Na2AlInSi4O12 [C2], Sr-on-Na substitution (site 2 of 2), site fraction 1/4 by AM05 -> theoretical widest DOS gap near the Fermi level EF 3.732 eV, theoretical ε(lowest unoccupied) − ε(highest occupied) 0.000 eV
SnSi3Ge4 [P-43m], neutral Sn-on-Ge antisite, 32-atom cell by PBE -> theoretical widest DOS gap near the Fermi level EF 0.293 eV, theoretical ε(lowest unoccupied) − ε(highest occupied) 0.293 eV
NiO8ICl [R3] by LDA -> theoretical widest DOS gap near the Fermi level EF 1.039 eV, theoretical ε(lowest unoccupied) − ε(highest occupied) 1.039 eV
TiSiC2 [P63mc], Sb-on-Si substitution, dopant: Sb, 25% by WC -> theoretical widest DOS gap near the Fermi level EF 0.338 eV, theoretical ε(lowest unoccupied) − ε(highest occupied) 0.000 eV
tin(IV) sulfide [Fd-3m] by HSE06@PBE -> theoretical widest DOS gap near the Fermi level EF 2.021 eV, theoretical ε(lowest unoccupied) − ε(highest occupied) 2.021 eV; vs expt.: SnS2 (hexagonal, P-3m1): band gap = 2.3 eV
lithium scandium oxide [I41/amd], neutral vacancy on the O sublattice, supercell size: 32 atoms by revPBE -> theoretical widest DOS gap near the Fermi level EF 2.686 eV, theoretical ε(lowest unoccupied) − ε(highest occupied) 0.766 eV
InGa2N3 [P3m1], neutral Ga antisite on the N site (site 1 of 6), supercell size: 36 atoms by PBEsol -> theoretical widest DOS gap near the Fermi level EF 0.507 eV, theoretical ε(lowest unoccupied) − ε(highest occupied) 0.000 eV
hexagonal Na3Sb [P63/mmc] by HSE03 -> theoretical widest DOS gap near the Fermi level EF 0.937 eV, theoretical ε(lowest unoccupied) − ε(highest occupied) 0.937 eV; vs expt.: band gap = 1.1 eV (α)